formula & symmetry & system & method & remark & result \\
\hline
Sn$_{2}$Ge$_{3}$Si$_{3}$ & No. 38 & - & SCAN+rVV10 & - & atomic volume 24 Å³/atom \\
NpPt & No. 63 & (001) plane strained biaxially by +3% & optB88-vdW+SOC & - & magnetic moment 1.7 Bohr magnetons per atom \\
InGaSe$_{2}$ & No. 227 & - & DFT (PBEsol) & - & incompressibility 56 GPa \\
K2O & R-3m & - & rev-vdW-DF2 & - & elastic modulus C$_{11}$ 34.26 GPa; elastic modulus C$_{12}$ 10.31 GPa; elastic modulus C$_{13}$ 2.94 GPa; elastic modulus C$_{33}$ 5.31 GPa; elastic modulus C$_{44}$ 0.15 GPa \\
Cs3CrO8 & I-42m & - & DFT (PBEsol) & - & magnetic moment 0.1 Bohr magnetons per atom \\
Ti6NiAl & Pm-3 & - & DFT (PBEsol) & - & atomic volume 15 Å³/atom \\
NaLiWO$_{4}$ & No. 82 & - & PBEsol+U & - & atomic volume 16 Å³/atom \\
POCl$_{3}$ & No. 31 & - & HSE06+D3 & - & computed smallest valence-to-conduction band gap at the same k-point 6.497 eV \\
ZrPt$_{2}$In & No. 225 & - & r2SCAN meta-GGA & - & atomic volume 18 Å³/atom \\
Sc4AlN5 & I4/m & - & r2SCAN meta-GGA & - & atomic volume 11 Å³/atom \\
AlGa$_{5}$N$_{5}$As & No. 156 & - & GAM & - & density of states N(E) averaged over approximately E$_{F}$ ± 0.4 eV 0.082 states/eV per atom \\
LuNi$_{2}$Al$_{5}$ & No. 71 & - & MACE-MPA-0 (machine-learned potential) & - & incompressibility 105 GPa \\
VO$_{2}$ & No. 141 & - & RPA@r2SCAN & - & ΔE vs. fluorite phase -217.2 meV/atom \\
K$_{2}$CuC$_{2}$O$_{6}$ & No. 43 & at 6 GPa & DFT (PBEsol) & - & largest atomic spin magnetic moment 0.588 μB \\
Ir$_{2}$RhS$_{8}$ & No. 2 & - & PET-OMAD-S (machine-learned potential) & - & ΔE$_{f}$ -0.5 eV per atom \\
SrPdFeF$_{6}$ & No. 163 & - & PBE+U & - & unit-cell parameter a 5.750 Å; cell length c 10.17 Å \\
In$_{2}$GaAlSb$_{4}$ & No. 160 & - & LAK & doubtful: the gap is so narrow that the bands may be inverted & hole effective mass (harmonic mean over directions) 0.075 m_e \\
CuHfF$_{6}$ & No. 148 & - & r2SCAN meta-GGA & doubtful & density of states N(E) averaged over approximately E$_{F}$ ± 0.2 eV 0.537 states/eV per atom; spin polarization ratio near the Fermi energy -100 %; largest atomic spin magnetic moment 0.819 μB \\
ScSn2TaO6 & Fm-3m & - & BEEF-vdW & - & atomic volume 14 Å³/atom \\
Cs$_{3}$RbSe$_{2}$ & No. 115 & - & SevenNet-l3i5 (machine-learned potential) & without LO-TO splitting & highest-frequency Γ mode without LO–TO splitting 98 cm-1 \\
VPd$_{2}$Au & No. 63 & - & HISS & not the ground state & density of states N(E) averaged over approximately E$_{F}$ ± 0.2 eV 0.273 states/eV per atom; spin polarization ratio near the Fermi energy 19.94 %; largest atomic spin magnetic moment 2.542 μB \\
TaPt6Pb & Amm2 & -0.5% biaxial strain in the (100) plane & HSE12 & - & density of states N(E) averaged over approximately E$_{F}$ ± 0.4 eV 0.324 states/eV per atom \\
Cr3Si-type Nb$_{3}$Si & - & - & vdW-DF2 & - & reflectivity at 589 nm 58.46 %; index of refraction at 589 nm 3.747; extinction coefficient k at 589 nm 3.681; index of refraction at 193 nm 1.921; extinction coefficient k at 193 nm 2.712 \\
Te₂SbAsCl₂ & Cm, monoclinic & using the Te₂BiAsCl₂ cell parameters & HSE06+D3(BJ) & - & computed smallest valence-to-conduction band gap at the same k-point 1.240 eV \\